Ga₂InN₃ in Cmc2₁, temperature: 300, mass of: In, mass: 69.7 by Boltzmann equation in r2SCAN+rVV10, with In's mass set to 69.7 → average lattice thermal conductivity at 300 K (BTE, r2SCAN) with the atomic mass of one element changed 106.34 W/m·K, maximum directional κ_L at 300 K from the r2SCAN phonon Boltzmann transport equation with one element's mass modified 110.37 W/m·K, r2SCAN BTE phonon thermal conductivity κ_ph in the direction of poorest heat conduction at 300 K, with one element assigned a different mass 102.81 W/m·K, κ_lat anisotropy ratio (max/min) at 300 K from the r2SCAN phonon BTE with mass substitution on a single element 1.07, mean phonon thermal conductivity of the isotopically pure crystal at 300 K from the Boltzmann transport equation in r2SCAN, with the mass of one element altered 115.29 W/m·K, average phonon linewidth-to-frequency ratio at 300 K from the r2SCAN Boltzmann transport equation with the mass of one element modified 0.26 %
BePaCSb in P4/nmm, temperature: 300, mass of: Be, mass: 65.4 by Boltzmann equation in r2SCAN, with Be's mass set to 65.4 → average lattice thermal conductivity at 300 K (BTE, r2SCAN) with the atomic mass of one element changed 6.36 W/m·K, maximum directional κ_L at 300 K from the r2SCAN phonon Boltzmann transport equation with one element's mass modified 8.92 W/m·K, r2SCAN BTE phonon thermal conductivity κ_ph in the direction of poorest heat conduction at 300 K, with one element assigned a different mass 1.24 W/m·K, κ_lat anisotropy ratio (max/min) at 300 K from the r2SCAN phonon BTE with mass substitution on a single element 7.22, mean phonon thermal conductivity of the isotopically pure crystal at 300 K from the Boltzmann transport equation in r2SCAN, with the mass of one element altered 6.42 W/m·K, average phonon linewidth-to-frequency ratio at 300 K from the r2SCAN Boltzmann transport equation with the mass of one element modified 1.19 %
Cs28HgZn7P14 in R-3, temperature: 300, mass of: Hg, mass: 20.0 by Boltzmann equation in r2SCAN, with Hg's mass set to 20 → average lattice thermal conductivity at 300 K (BTE, r2SCAN) with the atomic mass of one element changed 0.39 W/m·K, maximum directional κ_L at 300 K from the r2SCAN phonon Boltzmann transport equation with one element's mass modified 0.39 W/m·K, r2SCAN BTE phonon thermal conductivity κ_ph in the direction of poorest heat conduction at 300 K, with one element assigned a different mass 0.38 W/m·K, κ_lat anisotropy ratio (max/min) at 300 K from the r2SCAN phonon BTE with mass substitution on a single element 1.01, mean phonon thermal conductivity of the isotopically pure crystal at 300 K from the Boltzmann transport equation in r2SCAN, with the mass of one element altered 0.39 W/m·K, average phonon linewidth-to-frequency ratio at 300 K from the r2SCAN Boltzmann transport equation with the mass of one element modified 6.26 %
SnZnCs₂Te₄ in I4̄2m, temperature: 300, mass of: Cs, mass: 204.4 by Boltzmann equation in r2SCAN+rVV10, with Cs's mass set to 204.4 → average lattice thermal conductivity at 300 K (BTE, r2SCAN) with the atomic mass of one element changed 1.07 W/m·K, maximum directional κ_L at 300 K from the r2SCAN phonon Boltzmann transport equation with one element's mass modified 1.84 W/m·K, r2SCAN BTE phonon thermal conductivity κ_ph in the direction of poorest heat conduction at 300 K, with one element assigned a different mass 0.69 W/m·K, κ_lat anisotropy ratio (max/min) at 300 K from the r2SCAN phonon BTE with mass substitution on a single element 2.68, mean phonon thermal conductivity of the isotopically pure crystal at 300 K from the Boltzmann transport equation in r2SCAN, with the mass of one element altered 1.09 W/m·K, average phonon linewidth-to-frequency ratio at 300 K from the r2SCAN Boltzmann transport equation with the mass of one element modified 2.59 %